Calculated properties

r2SCAN predicts that monoclinic Zr₂Cr₄Ge₃C₃ [C2/c, #15] has a shortest Cr–C bond length of 2.02 Å, a shortest Zr–C bond length of 2.26 Å and a shortest Cr–Ge bond length of 2.65 Å. HSE06 predicts that monoclinic KAl₂Br₇ [P2₁/c, #14] has a calculated band gap of 5.4 eV. r2SCAN+rVV10 predicts that monoclinic Li₂PbBiCl₈ [P2/m, #10] has a calculated E_gap with SO coupling of 0.00 eV. r2SCAN predicts that tetragonal HfAuAl₂ [P4/mmm, #123] has a shortest Au–Al bond length of 2.87 Å and a shortest Hf–Al bond length of 2.87 Å. r2SCAN gives TiRh4Al5 [P4/mmm] a ΔH_f of -1.0 eV per atom. r2SCAN gives orthorhombic Y₂Pd₄In₃ [Cmce, #64] an ε_2^inter(0.5 eV) of 86, an ε_2^inter(0.75 eV) of 54, an ε_2^inter(1 eV) of 32, an ε_2^inter(1.25 eV) of 27, an ε_2^inter(1.5 eV) of 19 and an ε_2^inter(2 eV) of 13. r2SCAN+U predicts that monoclinic Ba₃Ce₂(CO₃)₅F₂ [C2/m, #12] has a number of electrons in occupied 5p states per Ba atom of 6.0, a barium 5p band centre (filled states only, valence band top at zero) of -12.53 eV, a number of electrons in occupied 5d states per Ce atom of 1.1, a cerium 5d band centre (filled states only, valence band top at zero) of -5.67 eV, a number of electrons in occupied 4f states per Ce atom of 1.2 and a cerium 4f band centre (filled states only, valence band top at zero) of -0.20 eV. r2SCAN predicts that tetragonal CuAu₂Zn [P4/mmm, #123] has a density of states at the Fermi energy of 0.26 per eV per atom. r2SCAN gives V5MoRh2 [Amm2] a main component V_zz of the EFG tensor at Mo of 3.68 ×10²¹ V/m², a Mo-site field-gradient asymmetry parameter of 0.53, an abs(C_Q) for Mo of 1.96 MHz and a position of the highest-frequency peak in the molybdenum NQR spectrum of 0.559 MHz. r2SCAN predicts that Sc4Pt2Au [R-3m] has an optical absorption per unit volume of a small spherical particle in water between 400 and 700 nm of 26 μm²/μm³ and an optical absorption per unit volume of a small spherical particle in water between 700 and 1350 nm of 6.1 μm²/μm³. r2SCAN predicts that HfV2Al4 [I4/mmm] has a distance between nearest aluminum atoms of 2.58 Å, a distance between nearest vanadium atoms of 2.58 Å and a shortest Hf–Al bond length of 2.81 Å. r2SCAN+rVV10 gives C6H14Mn2N2O10P2 [P21/c] a number of electrons in occupied 2p states per N atom of 3.1, a nitrogen 2p band centre (filled states only, valence band top at zero) of -8.33 eV, a number of electrons in occupied 1s states per H atom of 0.6, a hydrogen 1s band centre (filled states only, valence band top at zero) of -6.79 eV, a number of electrons in occupied 3d states per Mn atom of 5.2 and a manganese 3d band centre (filled states only, valence band top at zero) of -1.59 eV. r2SCAN+rVV10 gives chalcopyrite In₀.₅Al₀.₅As [I-42d, #122] a mean Bader effective charge Q_B of In of 0.84 e, a mean Bader effective charge Q_B of Al of 2.08 e and a mean Bader effective charge Q_B of As of -1.46 e. r2SCAN gives trigonal LiIrTl₂H₆ [P-3m1, #164] an electron eff. mass (ab plane) of 0.50 m_0 and an electron effective mass along the c axis of 1.9 m_0. r2SCAN+SOC gives tetragonal Ba₈Bi₄OF₂ [I4/mmm, #139] a r²SCAN bandgap including SOC of 0.00 eV. r2SCAN predicts that BaCu13 [Fm-3c] has a main component V_zz of the EFG tensor at Ba of 0.00 ×10²¹ V/m².